Computed values

With SCAN, we obtain for Y2Sc2BiSe3 in Cmmm (remark: doubtful: it includes the strain energy of another functional's geometry) a formation enthalpy of -1.6 eV per atom. Calculations on ordered Hf<sub>2.5</sub>Zr<sub>0.5</sub>C in C2 with PBEsol yield a formation enthalpy of -0.5 eV per atom. With PBEsol, we obtain for LaHfSbO<sub>6</sub> in P312 a formation enthalpy of -2.8 eV per atom. With WC, we obtain for Ca<sub>2</sub>Cu<sub>3</sub>As in R-3m (remark: doubtful: it includes the strain energy of another functional's geometry) a formation enthalpy of -0.3 eV per atom. With LDA, we obtain for KHgF<sub>3</sub> in Pm-3m a formation enthalpy of -2.0 eV per atom. Calculations on Mg3Hg4Se7 in R3m (R3m order with 43% unlike pairs) with OFR2 (remark: doubtful: it includes the strain energy of another functional's geometry) yield a formation enthalpy of -0.7 eV per atom. With PBEsol, we obtain for Au3BiSe4 in C2/m a formation enthalpy of -0.1 eV per atom. With MACE-MPA-0 (machine-learned potential), we obtain for MoMnNi<sub>2</sub> in I4/mmm a formation enthalpy of 0.0 eV per atom. Calculations on Ga8Te5Se3 in Pm (Pm order with 47% unlike pairs) with PBEsol+D3(BJ) (remark: doubtful: it includes the strain energy of another functional's geometry) yield a formation enthalpy of -0.3 eV per atom. Calculations on ScZr<sub>4</sub>TiSn<sub>4</sub> in P4/m with r2SCAN yield a formation enthalpy of -0.5 eV per atom. Calculations on CaMg5InGa in C2/c with LDA yield a formation enthalpy of -0.2 eV per atom. Calculations on Mg<sub>5</sub>Ag<sub>6</sub>Pb in Immm with LDA (remark: doubtful: it includes the strain energy of another functional's geometry) yield a formation enthalpy of -0.2 eV per atom. Calculations on Cs<sub>2</sub>SeCl<sub>2</sub>Br<sub>4</sub> in I4/mmm with PBEsol yield a formation enthalpy of -1.2 eV per atom. Calculations on VSn<sub>3</sub>SSe<sub>7</sub> in P3m1 with r2SCAN+D3(BJ) yield a formation enthalpy of -0.5 eV per atom. With rev-vdW-DF2, we obtain for Ga<sub>6</sub>Se<sub>5</sub>S in P3m1 a formation enthalpy of -0.6 eV per atom. Calculations on PbZnSe2 in Pmmn with rev-vdW-DF2 yield a formation enthalpy of -0.5 eV per atom.